{"compound": "tetragonal barium titanate", "space_group": "P4mm, tetragonal", "system": "point defect Cl_O, site 1b at 0.5 0.5 0.04", "method": "HSE06 hybrid DFT", "remark": "further charges may be stable; By its imaginary polar vibration the perfect crystal would distort at 0 K, and these numbers are for the undistorted form", "charge-state transition level (+/0) referenced to the VBM [eV]": 3.13, "charge-state transition level (+/0) under the CBM [eV]": 0.22}
{"compound": "Ba2YTaO6", "space_group": "Fm-3m", "system": "Ti on Ta's site", "method": "r2SCAN with HSE06 band edges", "remark": "The perfect crystal gains by a distortion that a defect or a carrier set off in another calculation, so it is probably unstable at 0 K, and these numbers are for the undistorted form", "charge-state transition level (+/0) referenced to the VBM [eV]": 0.82, "charge-state transition level (+/0) under the CBM [eV]": 4.14, "charge-state transition level (0/-) referenced to the VBM [eV]": 0.93, "charge-state transition level (0/-) under the CBM [eV]": 4.04, "charge-state transition level (-/2-) referenced to the VBM [eV]": 4.86, "charge-state transition level (-/2-) under the CBM [eV]": 0.10}
{"compound": "Cd3BeS4", "space_group": "I-42m, tetragonal", "system": "point defect V_S", "method": "r2SCAN with HSE06 band edges", "charge-state transition level (2+/0) referenced to the VBM [eV]": 1.18, "charge-state transition level (2+/0) under the CBM [eV]": 1.53}
{"compound": "GeSiS3", "space_group": "P2_1/c, monoclinic", "system": "point defect V_S, site 4e at 0.51 0.74 0.8", "method": "DD-RSH-CAM", "remark": "further charges may be stable", "charge-state transition level (2+/0) referenced to the VBM [eV]": 1.49, "charge-state transition level (2+/0) under the CBM [eV]": 1.78, "charge-state transition level (0/2-) referenced to the VBM [eV]": 2.50, "charge-state transition level (0/2-) under the CBM [eV]": 0.77}
{"compound": "rutile germanium dioxide", "system": "As_Ge–V_Ge complex", "method": "HSE06 hybrid DFT", "remark": "As_Ge–v_Ge(+1) can rearrange into a lower defect; the host may rearrange around As_Ge–v_Ge(+1); the host may rearrange around As_Ge–v_Ge(0); As_Ge–v_Ge can rearrange into a lower defect", "charge-state transition level (+/0) referenced to the VBM [eV]": 1.10, "charge-state transition level (+/0) under the CBM [eV]": 2.64}
{"compound": "CaMgSe2", "space_group": "R-3m, rhombohedral", "system": "point defect H_i", "method": "r2SCAN with HSE06 band edges", "charge-state transition level (+/-) referenced to the VBM [eV]": 1.67, "charge-state transition level (+/-) under the CBM [eV]": 1.69}
{"compound": "PdGeO4", "space_group": "C2/m, monoclinic", "system": "point defect N_O, site 4i at 0.39 0 0.14", "method": "HSE06 hybrid DFT", "charge-state transition level (0/-) referenced to the VBM [eV]": 2.10, "charge-state transition level (0/-) under the CBM [eV]": 1.01}
{"compound": "rhombohedral yttrium oxyfluoride", "space_group": "R-3m, rhombohedral", "system": "point defect W_i", "method": "HSE06 hybrid DFT", "remark": "further charges may be stable", "charge-state transition level (6+/5+) referenced to the VBM [eV]": 1.35, "charge-state transition level (6+/5+) under the CBM [eV]": 5.30, "charge-state transition level (5+/4+) referenced to the VBM [eV]": 1.50, "charge-state transition level (5+/4+) under the CBM [eV]": 5.14, "charge-state transition level (4+/3+) referenced to the VBM [eV]": 2.25, "charge-state transition level (4+/3+) under the CBM [eV]": 4.39}